Computed values

r²SCAN+rVV10 predicts that the band of the umbrella of CH3 bonded to Si (3 modes per cell) at the reacting site before the step O-SiMe3* + SiCl4 → O-SiCl3* + SiMe3Cl (earlier: SiMe3(NMe2) binds at O-H and loses NMe2 as HNMe2) on (101) surface of α-cristobalite SiO2 with 4.9 Q³ silanols/nm² (computational cell 1.6 nm² in area) (remark: such values missed their lab check in r2SCAN+rVV10) has a harmonic vibrational frequency (intensity-weighted average) of 1272 1/cm and a harmonic wavenumber ν̃ of the deuterated analogue (D instead of H) of 1013 1/cm.